When tetragonal BaCa$_2$PtSr (P4/mmm, No. 123) is calculated with r²SCAN, the bare conduction-electron plasma energy E$_p$ is 2.97 eV, the lowest plasmon frequency is 7.13 eV, the localised surface plasmon Q factor (−ε$_1$/ε$_2$) for 633 nm light is 0.88, the solar absorptivity of the opaque material is 42 %, the visible transmittance T$_{vis}$ at a film thickness of 10 nm is 54 % and the hyperbolic window width is 0.00 eV.
We ran r²SCAN on MoSi2-type Ti2Pd (I4/mmm) and found that its bare conduction-electron plasma energy E$_p$ is 4.59 eV, its smallest eigenvalue of the unscreened plasma frequency tensor is 3.98 eV, its lowest plasmon frequency is 11.07 eV, its localised surface plasmon Q factor (−ε$_1$/ε$_2$) for 633 nm light is 0.20, its solar absorptivity of the opaque material is 39 % and its visible transmittance T$_{vis}$ at a film thickness of 10 nm is 19 %.
When tetragonal Ba$_2$CuIr$_3$Sb$_4$ (P$\bar{4}$m2, No. 115) is calculated with r²SCAN, the bare conduction-electron plasma energy E$_p$ is 3.92 eV, the smallest eigenvalue of the unscreened plasma frequency tensor is 2.73 eV, the lowest plasmon frequency is 12.85 eV, the localised surface plasmon Q factor (−ε$_1$/ε$_2$) for 633 nm light is 0.23, the solar absorptivity of the opaque material is 45 % and the visible transmittance T$_{vis}$ at a film thickness of 10 nm is 44 %.
When monoclinic C$_3$NO$_2$Zr$_6$ (C2/m, No. 12) is calculated with r²SCAN, the bare conduction-electron plasma energy E$_p$ is 4.82 eV, the smallest eigenvalue of the unscreened plasma frequency tensor is 3.70 eV, the lowest plasmon frequency is 16.23 eV, the localised surface plasmon Q factor (−ε$_1$/ε$_2$) for 633 nm light is 1.2, the solar absorptivity of the opaque material is 35 % and the visible transmittance T$_{vis}$ at a film thickness of 10 nm is 56 %.
When rhombohedral Ge$_3$RhTe$_4$Y$_8$ (R$\bar{3}$m, No. 166) is calculated with r²SCAN+rVV10, the bare conduction-electron plasma energy E$_p$ is 1.92 eV, the lowest plasmon frequency is 14.95 eV, the solar absorptivity of the opaque material is 60 %, the visible transmittance T$_{vis}$ at a film thickness of 10 nm is 39 %, the hyperbolic window width is 0.00 eV and the mean imaginary part of the interband dielectric function from 800 to 2500 nm is 12.
We ran r²SCAN on Hf2N (P42/mnm) and found that its bare conduction-electron plasma energy E$_p$ is 4.28 eV, its smallest eigenvalue of the unscreened plasma frequency tensor is 3.34 eV, its lowest plasmon frequency is 18.15 eV, its solar absorptivity of the opaque material is 49 %, its visible transmittance T$_{vis}$ at a film thickness of 10 nm is 36 % and its hyperbolic window width is 0.00 eV.
When hexagonal InMgY (P6$_3$/mmc, No. 194) is calculated with r²SCAN, the bare conduction-electron plasma energy E$_p$ is 3.06 eV, the smallest eigenvalue of the unscreened plasma frequency tensor is 2.75 eV, the lowest plasmon frequency is 12.45 eV, the solar absorptivity of the opaque material is 43 %, the visible transmittance T$_{vis}$ at a film thickness of 10 nm is 17 % and the hyperbolic window width is 0.00 eV.
We ran r²SCAN on tetragonal MgMoRh$_6$ (P4/mmm, No. 123) and found that its bare conduction-electron plasma energy E$_p$ is 5.23 eV, its smallest eigenvalue of the unscreened plasma frequency tensor is 5.07 eV, its lowest plasmon frequency is 9.88 eV, its localised surface plasmon Q factor (−ε$_1$/ε$_2$) for 633 nm light is 0.38, its solar absorptivity of the opaque material is 27 % and its visible transmittance T$_{vis}$ at a film thickness of 10 nm is 8 %.
We ran r²SCAN on YRhIn4Ga (P4/mmm) and found that its bare conduction-electron plasma energy E$_p$ is 5.06 eV, its smallest eigenvalue of the unscreened plasma frequency tensor is 4.26 eV, its lowest plasmon frequency is 12.66 eV, its localised surface plasmon Q factor (−ε$_1$/ε$_2$) for 633 nm light is 0.17, its solar absorptivity of the opaque material is 37 % and its visible transmittance T$_{vis}$ at a film thickness of 10 nm is 18 %.
When L12 ZrRh3 (Pm-3m) is calculated with r²SCAN, the bare conduction-electron plasma energy E$_p$ is 6.11 eV, the lowest plasmon frequency is 10.02 eV, the localised surface plasmon Q factor (−ε$_1$/ε$_2$) for 633 nm light is 0.49, the solar absorptivity of the opaque material is 36 %, the visible transmittance T$_{vis}$ at a film thickness of 10 nm is 26 % and the mean imaginary part of the interband dielectric function from 800 to 2500 nm is 42.
When tetragonal Ca$_2$GeRu$_2$Si (P4mm, No. 99) is calculated with r²SCAN, the bare conduction-electron plasma energy E$_p$ is 2.32 eV, the smallest eigenvalue of the unscreened plasma frequency tensor is 1.26 eV, the lowest plasmon frequency is 16.20 eV, the solar absorptivity of the opaque material is 52 %, the visible transmittance T$_{vis}$ at a film thickness of 10 nm is 33 % and the hyperbolic window width is 0.08 eV.
We ran r²SCAN on Ag3PdF8 (R-3m) and found that its bare conduction-electron plasma energy E$_p$ is 1.28 eV, its smallest eigenvalue of the unscreened plasma frequency tensor is 1.13 eV, its lowest plasmon frequency is 0.68 eV, its energy width of the transparent range above the plasmon is 0.25 eV, its solar absorptivity of the opaque material is 80 % and its visible transmittance T$_{vis}$ at a film thickness of 10 nm is 71 %.
When rhombohedral CuNi$_3$ (R$\bar{3}$m, No. 166) is calculated with r²SCAN, the bare conduction-electron plasma energy E$_p$ is 6.81 eV, the smallest eigenvalue of the unscreened plasma frequency tensor is 6.40 eV, the lowest plasmon frequency is 4.98 eV, the energy width of the transparent range above the plasmon is 0.00 eV, the localised surface plasmon Q factor (−ε$_1$/ε$_2$) for 633 nm light is 0.60 and the solar absorptivity of the opaque material is 27 %.
When tetragonal Ru$_2$SnY$_3$ (P4/mmm, No. 123) is calculated with r²SCAN, the bare conduction-electron plasma energy E$_p$ is 4.82 eV, the smallest eigenvalue of the unscreened plasma frequency tensor is 4.33 eV, the lowest plasmon frequency is 12.60 eV, the localised surface plasmon Q factor (−ε$_1$/ε$_2$) for 633 nm light is 0.12, the solar absorptivity of the opaque material is 43 % and the visible transmittance T$_{vis}$ at a film thickness of 10 nm is 29 %.
We ran r²SCAN on cubic FeV$_3$ (Pm$\bar{3}$n, No. 223) and found that its bare conduction-electron plasma energy E$_p$ is 2.62 eV, its lowest plasmon frequency is 11.19 eV, its localised surface plasmon Q factor (−ε$_1$/ε$_2$) for 633 nm light is 0.30, its solar absorptivity of the opaque material is 32 %, its visible transmittance T$_{vis}$ at a film thickness of 10 nm is 13 % and its mean imaginary part of the interband dielectric function from 800 to 2500 nm is 76.
We ran r²SCAN on orthorhombic AlGeHo (Cmcm, No. 63) and found that its bare conduction-electron plasma energy E$_p$ is 4.27 eV, its smallest eigenvalue of the unscreened plasma frequency tensor is 3.43 eV, its lowest plasmon frequency is 15.73 eV, its solar absorptivity of the opaque material is 45 %, its visible transmittance T$_{vis}$ at a film thickness of 10 nm is 21 % and its hyperbolic window width is 0.00 eV.